Within CCSD(T)//ωB97X-D3(BJ), gaseous FeBr2(CO)2 (name: dibromodicarbonyliron) (remark: not checked against measurements; spin-contaminated) is found to have a vertical electron affinity EA_v of 1.86 eV, an AEA of 2.69 eV and a vertical detachment energy (VDE) of the anion of 3.11 eV. gaseous Cr(CO)4(CNMe) (name: tetracarbonyl(methyl isocyanide)chromium) was studied in r²SCAN-D4//ωB97X-D3(BJ) (remark: not checked against measurements; the double hybrid and the other functionals disagree), where its vertical electron affinity EA_v equals 1.45 eV. gaseous WCl5(OSiMe3) (name: pentachloro(trimethylsiloxo)tungsten) was studied in ωB97M-V//ωB97X-D3(BJ) (remark: not checked against measurements; far from the other functionals), where its vertical electron affinity EA_v equals 3.75 eV, its AEA equals 4.03 eV and its vertical detachment energy (VDE) of the anion equals 4.27 eV.